{"compound": "hexagonal WN(101̄0) slab", "space_group": "P6₃mc, hexagonal", "system": "film 7.5 angstroms in thickness", "method": "r²SCAN+SOC", "density of states within about 0.4 eV of the Fermi level [states/eV per atom]": 0.526}
{"compound": "portlandite (CaH₂O₂)", "system": "ultrathin sheet, 4 monolayers", "method": "vdW-DF-cx", "cleavage energy [J/m2]": 0.55}
{"compound": "Ge7Sn2Si", "space_group": "Imm2", "method": "r²SCAN+rVV10", "remark": "doubtful: it includes the strain energy of another functional's geometry", "formation energy [eV/atom]": 0.05}
{"compound": "rhombohedral CrTiI₆", "space_group": "R3, rhombohedral", "system": "ultrathin sheet, 1-layer", "method": "PBE+D3(BJ)", "largest spin moment on one atom [μB]": 3.068}
{"compound": "tetragonal ordered InP₀.₅As₀.₅", "space_group": "I4̄2d, tetragonal", "method": "PET-OMat-S+D3(BJ) (machine-learned potential)", "volume [Å³/atom]": 27.0}
{"compound": "rhombohedral Al₄CuRu", "space_group": "R3̄m, rhombohedral", "system": "neutral Ru_Cu center, 24 atoms per supercell, pure elements as reference", "method": "PET-MAD-S 1.6 (machine-learned potential)", "formation energy [eV]": -0.26}
{"compound": "trigonal ordered W₀.₅Mo₀.₅S₁.₇₅Te₀.₂₅", "space_group": "P3m1, trigonal", "system": "neutral V_S center (site 1 of 7), 36 atoms per supercell", "method": "DFT-PBE", "theoretical gap between filled and empty levels [eV]": 0.000}
{"compound": "CdIn2O4", "space_group": "I41/amd", "system": "Zr substituting for In, 1 in 8", "method": "DFT-PBE", "substitution energy [eV]": -4.43}
{"compound": "monoclinic ordered Hf₀.₅Ti₀.₅S₂", "space_group": "Pc, monoclinic", "method": "DFT-PBE", "electron effective mass [m_e]": 0.87}
{"compound": "Si3GeSn2", "space_group": "Imm2", "method": "PET-OMat-S (machine-learned potential)", "bulk modulus [GPa]": 58}
{"compound": "cubic Co(1 1 1) slab", "space_group": "Fm3̄m, cubic", "system": "film 8.0 angstroms in thickness", "method": "DFT (LDA)", "remark": "doubtful: it includes the strain energy of another functional's geometry", "surface energy [J/m2]": 2.63, "lab value": "Co (Fm-3m): mean surface energy = 1.95 J/m² (solid-vapour, near melting point)"}
{"compound": "zinc-blende InSb(1 1 0) slab", "system": "film 9.3 angstroms in thickness", "method": "DFT (LDA)", "ionization potential [eV]": 4.64, "lab value": "ionisation energy = 4.77 eV (single crystal, (110) face, 300 K, p-type, 5e14 cm-3, photoelectric emission)"}
{"compound": "cubic Ni₁₆V₆Si₇", "space_group": "Fm3̄m, cubic", "method": "DFT-PBE", "density of states within about 0.4 eV of the Fermi level [states/eV per atom]": 0.932, "spin polarisation near the Fermi level [%]": 20.00, "largest spin moment on one atom [μB]": 0.870}
{"compound": "orthorhombic ordered Ge₀.₅Si₀.₅O₂(0 1 0) slab", "space_group": "Cmmm, orthorhombic", "system": "film 12.3 angstroms in thickness", "method": "hybrid DFT (HSE06)", "theoretical smallest direct gap [eV]": 4.013}
{"compound": "trigonal ordered Ta₀.₇₅Nb₀.₂₅S₁.₇₅Se₀.₂₅", "space_group": "P3m1, trigonal", "method": "r²SCAN+D3(BJ)", "remark": "doubtful", "density of states within about 0.4 eV of the Fermi level [states/eV per atom]": 0.625}
{"compound": "wurtzite CdTe", "space_group": "P63mc", "system": "(11-20) surface, 11.7 Å film", "method": "HSE06@PBE", "electron affinity [eV]": 3.76, "lab value": "CdTe (F-43m): electron affinity = 4.28 eV (p-type)"}